First-principles data

Crystal, Symmetry, Functional, Remark, Rb2TlAs–Rb2TlP mixing energy (Amm2 endmembers as reference) [meV per atom]
monoclinic Rb6Tl3AsP2, "C2, #5", HSE06, doubtful: it includes the strain energy of another functional's geometry, 0.148